Crystal  Symmetry  Case  Functional  Formation energy with respect to competing phases (LDA) [meV/atom]
Al₃Ni₂Sc  P6/mmm, #191  compare: mixture  LDA against the same mixture  42
CrF₂O₂  Fdd2, #43  compare: mixture  LDA against the same mixture  -67
Al₃B₂O₂₀P₅  I4̄, #82  compare: mixture  LDA against the same mixture  31
CN₂Nb₃  P6₃/mcm, #193  compare: mixture  LDA against the same mixture  0.0
tetragonal CrF₃Rb perovskite  -  compare: mixture  LDA against the same mixture  149
L12 Pt₃Sc  -  compare: mixture  LDA against the same mixture  -142
Cr₂Li₂O₁₁Si₂  P1, #1  compare: mixture  LDA against the same mixture  16
CuGdK₂Mo₂O₁₀  P1̄, #2  compare: mixture  LDA against the same mixture  33
GaGe₂Li₄Ni₃  R3m, #160  compare: mixture  LDA against the same mixture  17
GdMgPd2  Fm-3m  compare: mixture  LDA against the same mixture  50
N₆Sr  Fddd, #70  compare: mixture  LDA against the same mixture  -70
Ba₃O₉UY₂  P6₃/mmc, #194  compare: mixture  LDA against the same mixture  69
F₃KPb  R3c, #161  compare: mixture  LDA against the same mixture  19
CoTiO2(OH)3  P1  compare: mixture  LDA against the same mixture  63
Ba₃CuO₅Sr  Cmcm, #63  compare: mixture  LDA against the same mixture  52
NaO₅SiV  C2/c, #15  compare: mixture  LDA against the same mixture  5
Ba₃Er₂O₆  R3̄c, #167  compare: mixture  LDA against the same mixture  13
MoO₆W  Pmc2₁, #26  compare: mixture  LDA against the same mixture  72
CuNaS  P4/nmm, #129  compare: mixture  LDA against the same mixture  27
Rb2PdC2  P-3m1  compare: mixture  LDA against the same mixture  104
Be₂Pt  Fddd, #70  compare: mixture  LDA against the same mixture  -27
KNi2Se2  I4/mmm  compare: mixture  LDA against the same mixture  7
LuYO3  Cm  compare: mixture  LDA against the same mixture  18
Hg₂Mg  I4/mmm, #139  compare: mixture  LDA against the same mixture  -25
O₈Pb₂Th₃  I4/mmm, #139  compare: mixture  LDA against the same mixture  22
AsFeTa  Pnma, #62  compare: mixture  LDA against the same mixture  -73
AsHfOs  P6̄2m, #189  compare: mixture  LDA against the same mixture  117
B₁₂Y  Fm3̄m, #225  compare: mixture  LDA against the same mixture  -18
OS₂SnTh  P4/nmm, #129  compare: mixture  LDA against the same mixture  45
scheelite-type NaIO4  I41/a  compare: mixture  LDA against the same mixture  139
YFe2B2  I4/mmm  compare: mixture  LDA against the same mixture  -78
Al₃NiZr₂  P6₃/mmc, #194  compare: mixture  LDA against the same mixture  13